Computed values

| Compound | System | Functional | Remark | Average a-axis dynamical effective charge of calcium [e] | Mean Born charge of calcium in the b direction [e] | Mean calcium Born dynamical charge along c [e] | Average a-axis dynamical effective charge of titanium [e] | Mean Born charge of titanium in the b direction [e] | Mean titanium Born dynamical charge along c [e] |
|---|---|---|---|---|---|---|---|---|---|
| perovskite CaTiO3 with 1 C for Ti in 8 formula units | stress-free, space group P1, pseudocubic axes a ≤ b ≤ c | PBEsol on r2SCAN+rVV10 geometries | not checked against measurements | 2.44 | 2.44 | 2.48 | 6.15 | 6.07 | 6.02 |